r²SCAN run on Si: the Si(001) surface with 1 Ga and 3 H added, structure 0bf6cd finished: energy from the start = -0.74 eV
r²SCAN run on HfO2: polar orthorhombic HfO2 with 1 Al added, and 1 Hf and 2 O removed, in charge state +1, structure abaa55 finished: energy from the start = -0.25 eV